Simulation summary

According to r2SCAN+rVV10, Ag7Ba8F8NaTe8(102) surface (I-4m2, No. 119) has a surface energy σ of 0.51 J/m2.
At the r²SCAN level, Fe6Ge6Mg (P6/mmm, No. 191) shows a shear modulus μ of 75 GPa and a Young's modulus E of 187 GPa.
At the the study of doping limits (r2SCAN+rVV10, against HSE06's band edges) level, CdCu2GeS3Te (Cm, No. 8) shows an n-type pinning energy below the CBM of 0.47 eV and a p-type doping limit above the VBM of 0.10 eV.
According to QSGW, ordered GeTe0.5Se0.5 (R-3m, No. 166) has a calculated E_gap of 0.47 eV.
According to r2SCAN+rVV10, BeGeAs2 (I-42d) has a density of 4.90 g cm⁻³, an energy above the lowest-energy combination of other phases of -66 meV per atom and a cohesive energy of the solid of 3.76 eV per atom.
At the a hydrogen-like model (on r2SCAN's band mass) level, interstitial Cu in PdSi64 (P-43m) (remark: a hydrogen-like estimate) shows a donor ionization energy of 0.04 eV and an ionization energy of the deepest defect level, measured from the nearer band edge of 0.04 eV.
At the r2SCAN for the defects, against the other code's G0W0 band edges level, CaO2Ra (Pnma, No. 62) shows a p-type Fermi-level pinning energy relative to the G₀W₀ valence band maximum of 0.77 eV and an n-type dopability limit EC − EF (EC from one-shot GW) of -0.07 eV.
At the r2SCANh level, GaNdSb2 (I-42d, No. 122) shows an E_f of -0.81 eV per atom.
At the r²SCAN level, BiLiO2 (Pbcm, No. 57) shows an E_f of -1.51 eV per atom.
At the r²SCAN level, C2GaV4 (P63/mmc, No. 194) shows a net magnetic moment μ of 0.00 Bohr magnetons per atom.
At the r²SCAN level, Cu4Ge2Hf3 (P-62m, No. 189) shows an E_f of -0.47 eV per atom.
At the HSE level, NiTiF6 (R-3) shows a calculated direct gap Eg^dir of 5.01 eV.
At the r²SCAN level, C3Ta2Ti2(31-1) surface (C2/m, No. 12) shows an E_vac − EF of 3.89 eV.
According to HSE, Al4GeTe4 (I-4, No. 82) has a calculated E_gap of 2.24 eV.
At the GGA-PBEsol level, AlC2Hf4(130) surface (Cmcm, No. 63) shows an E_vac − EF of 4.00 eV.
According to r²SCAN, HfOZr3(100) surface (Pm-3m, No. 221) has a r²SCAN ΔE_ads(F) of -2.787 eV.
At the r²SCAN level, PPd5Tl(001) surface (P4/mmm, No. 123) shows a r²SCAN ΔE_ads(H) of -0.44 eV, a r²SCAN ΔE_ads(S) of -0.91 eV and a r2SCAN-calculated ΔΔE_ads(H − S) of 0.47 eV.
At the r²SCAN level, CaCrO3 (Pnma) (remark: without LO-TO splitting) shows a maximum zone-center phonon frequency (no LO-TO splitting) of 744 1/cm.
According to r2SCAN+rVV10, Bi3LaTe6 (P21/m, No. 11) has a density of 7.11 g cm⁻³, an energy above the lowest-energy combination of other phases of 27 meV per atom and a cohesive energy of the solid of 3.31 eV per atom.
According to r²SCAN, IrSiY(211) surface (P213, No. 198) has a surface energy σ of 1.78 J/m2.
According to r2SCAN+rVV10, BiScO4 (P2/c) has a density of 7.03 g cm⁻³, an energy above the lowest-energy combination of other phases of 20 meV per atom and a cohesive energy of the solid of 5.20 eV per atom.
At the r²SCAN level, Ba2N2Ni3(010) surface (Aea2, No. 41) shows a surface energy σ of 0.63 J/m2.
According to r2SCAN+rVV10, AgGaTe3Zn (Cc, No. 9) has a calculated E_gap of 0.64 eV.
At the r²SCAN level, YPtSn (P-62m) shows a bulk modulus of 119 GPa.
According to r2SCAN+U, FeO6Sr2U (P21/c, No. 14) has a bulk modulus of 119 GPa.
At the r²SCAN level, AgGeP3Si (Cc, No. 9) shows a net magnetic moment μ of 0.00 Bohr magnetons per atom.
At the r²SCAN level, Mo5Nb5Si6 (Cm, No. 8) shows an E_f of -0.57 eV per atom.
At the r2SCAN+U level, CrO6Tm3 (R-3, No. 148) (remark: 4f moments left out; the magnetic order is undecided) shows a net magnetic moment μ of 0.30 Bohr magnetons per atom.
According to r²SCAN, a neutral N vacancy in Sc3InN2 (P63/mmc) (N-rich) has an energy of formation of 5.01 eV.
According to GGA-PBEsol, Hf2Cr2C3 (C2/m) has a density of 10.39 g cm⁻³, an energy above the lowest-energy combination of other phases of 41 meV per atom and a N(EF) of 0.63 per eV per atom.
At the r2SCAN+rVV10 level, Ga6Li3Zn (R-3m, No. 166) shows an average volume per atom of 17.1 Å³/atom.
At the r²SCAN level, B2Co3Gd(20-21) surface (P6/mmm, No. 191) shows a surface energy σ of 2.29 J/m2.